DFT results

Crystal	Space group	Method	E_form [eV/atom]	expt.
Ni3GdO6	P2_1/c, #14	r2SCAN+U	-1.6	-
wurtzite Ge0.5Si0.5	P6_3mc, #186	r²SCAN	0.0	-
InTiO	P321	r²SCAN	-1.8	-
CuSO4	C2/c, #15	r2SCAN+U	-1.3	CuSO4 (chalcocyanite, Pnma): formation enthalpy = -771.4 kJ/mol (298.15 K)
TiMnCaN3	C2/m, #12	r²SCAN	-1.3	-
Cu2GeSb2S6	Cm	r2SCAN+rVV10	-0.3	-
Rh3La2C2	Cmmm, #65	r²SCAN	-0.4	-
Ti3HfO5	Cm, #8	r2SCAN+U	-2.9	-
Ti3HfN	Pmn2_1, #31	r²SCAN	-0.8	-
GaTlSe2	Cc, #9	r2SCAN+rVV10	-0.7	-
Y2Sr3Si3	R-3m, #166	r²SCAN	-0.4	-
Au2O3Se3S	P1, #1	r2SCAN+rVV10	-0.6	-
ScRuMoO6	Pc	r²SCAN	-2.3	-
FeCrSc2C4	P-6m2, #187	r²SCAN	-0.3	-
Be4Rh3Co2	I4/mmm, #139	r²SCAN	-0.5	-
SrCa3Mg2Ir2O12	Pn-3	r²SCAN	-2.3	-